Crystal	Symmetry	Case	Theory	Remark	γ_surf [J m⁻²]	measured
froodite (Bi2Pd)	-	(010) surface, film 8.7 angstroms in thickness	PW91	doubtful: it includes the strain energy of another functional's geometry	0.68	-
MoAs2	C2/m	(100) surface, 15.8 Å film	PBEsol	-	1.34	-
(100) MnP-type nickel monosilicide surface	Pnma, #62	film 5.2 angstroms in thickness	revPBE	doubtful: it includes the strain energy of another functional's geometry	1.91	-
(010) monoclinic ordered Ga0.5Al0.5Sb surface	Cm, #8	film 11.0 angstroms in thickness	PBEsol	doubtful: it includes the strain energy of another functional's geometry	0.48	-
(001) cubic iron surface	Fm-3m, #225	film 6.8 angstroms in thickness	EAM (force field)	-	1.57	Fe (Im-3m): mean surface energy 1.95 J/m² (in ultra high vacuum or helium)
(100) monoclinic titanium monoxide surface	-	film 5.3 angstroms in thickness	r2SCAN	doubtful: it includes the strain energy of another functional's geometry	2.50	-
FeCoNi	Imm2	(010) surface, 7.0 Å film	PBE	doubtful: it includes the strain energy of another functional's geometry	2.72	-
(010) monoclinic Bi3SbSe3Te3 surface	Cm, #8	film 8.5 angstroms in thickness	PET-OMAD-S (machine-learned potential)	-	0.39	-